We ran RPBE at r²SCAN's lattice on the hydrogen–vacancy complex ($\mathrm{H_{i}}$–$\mathrm{V_{Zr}}$) in monoclinic ordered Hf$_{0.5}$Zr$_{0.5}$O$_{2}$ (Pc) (polar orthorhombic phase, alternating Hf and Zr (001) layers, charge state -3, C1 symmetry) and found that its length of the defect's H-O bond is 0.972 Å and its H···O distance from the defect H atom to the nearest acceptor it points toward is 2.361 Å.
We ran DD-RSH-CAM on interstitial C in zinc-blende GeSi (F-43m) (remark: a lower state may be missing; this method missed its lab check) and found that its q$_{max}$ (stable charge states) is 1 e and its lower limit of the stable charge states is -1 e.
When Mg solute substituting for Ir at the 60° dislocation with Burgers vector 1/2⟨110⟩ in cubic Ir (Fm-3m) (b = 1/2⟨110⟩, line direction ⟨110⟩, slip plane (111), defect spacing of 8.1 Å along the line) is calculated with PBEsol, the Mg nearest-neighbour distance at the dislocation core is 2.64 Å, the Löwdin Q(Mg), core site is 1.15 e, the distance r from the core center, most stable site is 4.2 Å and the percentage excess in Voronoi volume at its preferred site in the pristine core is 8.2 %.
We ran r²SCAN ΔSCF on a Zn atom (neighbours O at 1.94, 1.96, 1.99 and 2.12 Å; nearest metal Zn at 3.07 Å; 2.71 Å from the defect) at interstitial H (charge +1; as a hydroxyl; nearest metals In at 2.6 Å, Zn at 2.7 Å, Zn at 2.7 Å, Zn at 2.7 Å and Ga at 3.3 Å) in low-density amorphous InGaZnO$_{4}$ (5.24 g/cm³) (remark: not checked against measurements; a learned potential made the glass; without the cell's charged background, about 0.2 eV higher per unit of positive charge) and found that its Zn 2p core-level shift (CLS) from the mean Zn binding energy in the pristine film is 0.14 eV.
We ran HSE06 (partly with r²SCAN force constants) + T-matrix and Boltzmann transport on H on N's site in beta-Si3N4 (P63/m) (2c (on the threefold axis) N site, neutral, H relaxed off the site, averaged over directions) (remark: the same calculation in r2SCAN missed its lab check; this method makes the pure crystal's conductivity far too high; a defect's relative effect may be much too large; rough, as an atom is too loosely held to be harmonic) and found that its defect concentration for a 10% reduction in lattice thermal conductivity at 300 K is 4.2e+18 per cm³ and its defect concentration for a 50% reduction in lattice thermal conductivity at 300 K is 5.5e+19 per cm³.
We ran rev-vdW-DF2 on r²SCAN+rVV10 geometries on lone tin atom on a free-standing one-layer 1T-SnS$_{2}$ membrane with two S vacancies, one in each face and as near each other as possible (remark: not checked against measurements) and found that its through-plane migration barrier across the sheet from the deepest site is 1.66 eV.
When inward diffusion of O at the Al-terminated θ-CuAl2(001) surface (the most weakly bound atom of an adsorbed layer of 9.6 O atoms/nm² (7 per cell), with the others left on the surface, from its most stable site up to 2.15 Å deep to that 2.15 to 5 Å deep) is calculated with r²SCAN+rVV10 on rescaled rev-vdW-DF2 geometries (remark: not checked against measurements; the layer reconstructs the surface, and other reconstructions may be lower; a host atom moved far off its site; a whole plane shifted sideways, so it may depend on the slab's size), the overall barrier height excluding zero-point energy is 1.25 eV.
When the formation of the [PtCl2(OH)3(H2O)]⁻ anion by H⁺ release from aqueous [PtCl2(OH)2(H2O)2] is calculated with ωB97M-V/C-PCM//B3LYP-D4 with no outer waters and a literature proton hydration energy (remark: the same calculation in ωB97M-V/SMD missed its lab check), the dissociation constant (pKa, 25 °C) is 0.0.